When tetragonal CoCuLuSrO₅ in P4mm, #99 is calculated with r2SCAN linear response, the spin-wave bandwidth (linear response) is 562 meV, the θCW (linear response) is -1076 K and the linear-response magnon speed is 72.1 km s⁻¹.